Simulation summary

compound  symmetry  functional  electron band mass [mₑ]
KIrSe2  R3m  HSE06 hybrid DFT  0.33